Calculated properties

r²SCAN predicts that intermetallic Fe₂Co (space group P3̄m1, No. 164) has a shear elastic modulus of 114 GPa and a Young modulus of 287 GPa.
r2SCAN+rVV10 predicts that Nb2CSe2 (space group P63mc) has a shear elastic modulus of 45 GPa and a Young modulus of 111 GPa.
r2SCAN+rVV10 predicts that Sc₄GeTe₃ (space group Cmmm, No. 65) has a shear elastic modulus of 44 GPa and a Young modulus of 110 GPa.
r2SCAN+rVV10 predicts that the sodium barium chromium phosphide NaBa₂Cr₄P₄ (space group I4mm, No. 107) has a shear elastic modulus of 28 GPa and a Young modulus of 71 GPa.
r²SCAN gives LaVC2 (space group Pnma) a shear elastic modulus of 73 GPa and a Young modulus of 186 GPa.
r²SCAN gives CdGe₃O₇ (space group P1̄, No. 2) a shear elastic modulus of 54 GPa and a Young modulus of 138 GPa.
r²SCAN gives ScTi8O6 (space group P-3m1) a shear elastic modulus of 100 GPa and a Young modulus of 256 GPa.
r²SCAN predicts that the iron arsenide Fe₃As₂ (space group C2/m, No. 12) has a shear elastic modulus of 57 GPa and a Young modulus of 144 GPa.
r2SCAN+rVV10 gives ordered Cd₀.₅Zn₀.₅Te (space group R3m, No. 160) a shear elastic modulus of 18 GPa and a Young modulus of 48 GPa.
r2SCAN+U gives FeGa(AsO₄)₂ (space group I4̄, No. 82) a shear elastic modulus of 13 GPa and a Young modulus of 32 GPa.
r²SCAN gives K3GaWN4 (space group Pnna) a shear elastic modulus of 20 GPa and a Young modulus of 53 GPa.
r2SCAN+rVV10 gives Li2HgS2 (space group C2/m) a shear elastic modulus of 16 GPa and a Young modulus of 40 GPa.